lanthanum dititanate pyrochlore; PBEsol; D_calc: 5.788 g/cm^3; average nearest-neighbor distance ⟨dNN⟩: 2.055 Å; a-axis length: 10.37 Å; ⟨dNN⟩ (Ti site, 6-fold coordination): 1.983 Å; vs expt.: La2Ti2O7 (P21): density 5.6 g/cm³
bcc titanium; PBE; D_calc: 4.630 g/cm^3; average nearest-neighbor distance ⟨dNN⟩: 2.815 Å; a-axis length: 3.250 Å; ⟨dNN⟩ (Ti site, 8-fold coordination): 2.815 Å; vs expt.: density 4.32 g/cm³ (β, bcc, high-temperature phase, actual measurement temperature unclear), a = 3.311 Å (β, A2 (bcc), phase stable above about 882 C)
HfSiO4 in P-4m2; PBE; D_calc: 7.187 g/cm^3; average nearest-neighbor distance ⟨dNN⟩: 1.872 Å; a-axis length: 3.317 Å; c-axis lattice parameter: 5.681 Å; ⟨dNN⟩ (Si site, 4-fold coordination): 1.806 Å; vs expt.: HfSiO4 (hafnon, zircon type, I41/amd): density 7 g/cm³
tetranickel nitride in P-43m, -1% biaxial strain parallel to (001); PBEsol; D_calc: 8.022 g/cm^3; average nearest-neighbor distance ⟨dNN⟩: 1.733 Å; shortest Ni–neighbor distance in the first coordination shell: 1.733 Å; distance from Ni to its farthest first-shell neighbor: 1.733 Å; strain perpendicular to the (001) plane: 1.923 %
Li5O5Ta in C2/m; PBEsol; D_calc: 4.627 g/cm^3; average nearest-neighbor distance ⟨dNN⟩: 1.955 Å; a-axis length: 9.685 Å; unit-cell parameter b: 3.997 Å; c-axis lattice parameter: 5.786 Å; β (conventional cell): 108.6 deg
YTaP2Cl2 in R-3m; PBE; D_calc: 5.076 g/cm^3; average nearest-neighbor distance ⟨dNN⟩: 2.586 Å; a-axis length: 4.639 Å; c-axis lattice parameter: 21.20 Å; ⟨dNN⟩ (Y site, 8-fold coordination): 2.982 Å
GeHf2O8Si in I-4m2; r2SCAN; D_calc: 7.295 g/cm^3; average nearest-neighbor distance ⟨dNN⟩: 1.754 Å; a-axis length: 6.607 Å; c-axis lattice parameter: 6.108 Å; ⟨dNN⟩ (Ge site, 4-fold coordination): 1.735 Å
TiWRu2 in P4/mmm; PBEsol; D_calc: 12.57 g/cm^3; average nearest-neighbor distance ⟨dNN⟩: 2.625 Å; a-axis length: 2.955 Å; c-axis lattice parameter: 6.563 Å; ⟨dNN⟩ (W site, 14-fold coordination): 2.870 Å
Ag4STe in R-3m; r2SCAN; D_calc: 7.338 g/cm^3; average nearest-neighbor distance ⟨dNN⟩: 2.691 Å; a-axis length: 4.499 Å; c-axis lattice parameter: 22.89 Å; mean first-shell distance at the Ag site: 2.937 Å; vs expt.: Ag4STe (cervelleite, P21/c): density 8.53 g/cm³ (X-ray density)
cadmium metastannate in R3c; PBEsol; D_calc: 7.421 g/cm^3; average nearest-neighbor distance ⟨dNN⟩: 2.088 Å; a-axis length: 5.545 Å; c-axis lattice parameter: 14.07 Å; shortest Sn–X distance (X any atom): 2.058 Å; vs expt.: CdSnO3 (perovskite type, Pnma): density 7.615 g/cm³ (X-ray cell volume)
ReS3SeW in P3m1; PBE+D3(BJ); D_calc: 8.421 g/cm^3; average nearest-neighbor distance ⟨dNN⟩: 2.420 Å; a-axis length: 3.211 Å; c-axis lattice parameter: 12.04 Å; ⟨dNN⟩ (W site, 6-fold coordination): 2.472 Å
Ge3Si in C2/m; PBEsol; D_calc: 4.604 g/cm^3; average nearest-neighbor distance ⟨dNN⟩: 2.410 Å; a-axis length: 13.18 Å; unit-cell parameter b: 3.975 Å; c-axis lattice parameter: 6.878 Å; β (conventional cell): 100.0 deg
CdS in P3121; PBEsol; D_calc: 5.488 g/cm^3; average nearest-neighbor distance ⟨dNN⟩: 2.540 Å; a-axis length: 4.010 Å; c-axis lattice parameter: 9.418 Å; shortest Cd–X distance (X any atom): 2.540 Å; vs expt.: CdS (wurtzite, P63mc): density 4.84 g/cm³
AsBiGa2 in R3m; PBE; D_calc: 6.157 g/cm^3; average nearest-neighbor distance ⟨dNN⟩: 2.572 Å; a-axis length: 4.310 Å; c-axis lattice parameter: 21.29 Å; ⟨dNN⟩ (Bi site, 4-fold coordination): 2.731 Å
Hf3VC2N2 in P3m1; PBEsol; D_calc: 11.65 g/cm^3; average nearest-neighbor distance ⟨dNN⟩: 2.235 Å; a-axis length: 3.055 Å; c-axis lattice parameter: 11.25 Å; ⟨dNN⟩ (Hf site, 6-fold coordination): 2.289 Å
CaCdF2H2 in Cmmm; PBE+D3(BJ); D_calc: 3.804 g/cm^3; average nearest-neighbor distance ⟨dNN⟩: 1.971 Å; a-axis length: 5.680 Å; unit-cell parameter b: 7.134 Å; c-axis lattice parameter: 4.148 Å; ⟨dNN⟩ (Ca site, 6-fold coordination): 2.287 Å